Simulation summary

We ran r2SCAN on HSE06 geometries on Zn-site K in wurtzite zinc oxide in No. 186 (charge 0, spin 1/2, about Cs symmetry, nucleus: Zn with 4 O at 1.95 to 1.98 Å, 4.67 Å from the atom with the most spin, mean of 2 alike) (remark: the sign means little, as η is near 1) and found that its quadrupole coupling constant of ⁶⁷Zn is -3.86 MHz.